NaLaHf₂O₆ in Cmmm, #65 / DFT (PBE) / unit-cell edge length a 8.081 angstrom / lattice parameter b 8.170 angstrom / c lattice constant 4.144 angstrom / crystal density 7.464 g cm⁻³ / mean nearest-neighbour (NN) spacing 2.183 angstrom
TaAl in P4/mmm, -1% uniaxial strain along [001] / revPBE / density of electronic states g(E) within roughly 0.2 eV on either side of the Fermi level 0.382 states/eV per atom
InAlSb2 in R3m, at 8 GPa / MACE-MPA-0 (machine-learned potential) / volume 28.8 Å³/atom
Mo3SnTe8, sheet, +1.2% biaxial strain in its plane / PBE+D3(BJ) / density of electronic states g(E) within roughly 0.2 eV on either side of the Fermi level 0.482 states/eV per atom / elastic strain energy 2.742 meV/atom / mean in-plane 2D stress (positive = tensile) 1.800 N/m
Mg2CdZn3Se6 in P3m1, -1% biaxial strain in the (11-20) plane / DFT (PBEsol) / average electron effective mass 0.12 m0
MgZn₂Se₃ in Immm, #71 / PBE+D3 / enthalpy of formation -0.70 eV/atom
Ga₃TeS₂, two-dimensional (2D) nanosheet, +3% uniaxial strain in its plane, at right angles to a shortest lattice vector / DFT (PBE) / unit-cell edge length a 3.796 angstrom / lattice parameter b 20.25 angstrom / mean nearest-neighbour (NN) spacing 2.445 angstrom / thickness d from the bottommost to the topmost atom 5.307 angstrom / minimum distance from S to its nearest neighbors 2.393 angstrom / longest S–X distance (X = first-shell neighbor) 2.415 angstrom
ordered Ge₀.₅Si₂.₅N₄ in Pm, #6, +2% uniaxial strain along [100] / DFT (PBE) / calculated E_g^dir 3.991 eV
Ga₃O₄ in Fd3̄m, #227 / DFT (PBE) / enthalpy of formation -1.60 eV/atom
ZnIn₂P₂Cl₂ in R3m, #160 / DFT (LDA) / density of electronic states g(E) within roughly 0.4 eV on either side of the Fermi level 0.283 states/eV per atom
ordered Sn₀.₃Ge₀.₄Si₀.₃ in R3m, #160, +5.4% shear strain between [1-100] and [0001] / DFT (PBEsol) / mean nearest-neighbour (NN) spacing 2.495 angstrom / minimum distance from Si to its nearest neighbors 2.384 angstrom / longest Si–X distance (X = first-shell neighbor) 2.596 angstrom
ordered PbHf₀.₈Zr₀.₂O₃ in Cmm2, #35 / MACE-MPA-0 (machine-learned potential) (remark: without LO-TO splitting) / highest-frequency Γ mode without LO–TO splitting 730 cm-1